DFT results

crystal  system  method  remark  shortest F_ads–Zr_surf bond distance [Å]  shortest Si_ads–O_surf bond distance [Å]  maximum adsorption-induced Si–F bond length change [Å]
SiF4 on clean monoclinic ZrO2(-111)  intact molecule, surface coverage 0.75 nm^-2  r2SCAN+rVV10  at best metastable, as a reacted form is lower in r2SCAN+rVV10  2.22  1.64  0.239